Simulation summary

DFT (r2SCAN) run on TiFeCo2Ir2Ga2 in P-4m2 finished: density of electronic states at εF = 0.18 per eV per atom
DFT (r2SCAN) run on Li2IrO4 in C2/m finished: density of electronic states at εF = 0.21 per eV per atom